{"compound": "Sr8Bi11TaO38", "space_group": "P2", "method": "r²SCAN", "shear modulus G [GPa]": 31, "modulus of elasticity in tension [GPa]": 78}
{"compound": "WSn₇Pb₈Te₁₆", "space_group": "Cm, no. 8", "system": "(100) slab", "method": "r²SCAN+rVV10", "E_surf [J/m^2]": 0.39}
{"compound": "V₂NbC₂", "space_group": "R3̄m, no. 166", "system": "O interstitial defect (Oᵢ)", "method": "r²SCAN", "binding energy (BE) of one additional O atom [eV]": 2.27, "partial atomic volume of a single added O atom [Å3]": 3.7, "change in total magnetization of the cell upon insertion of one O atom [μ_B]": 0.00}
{"compound": "AuRuSc₂", "space_group": "Fm3̄m, no. 225", "system": "(311) slab", "method": "r²SCAN+rVV10", "E_surf [J/m^2]": 1.95}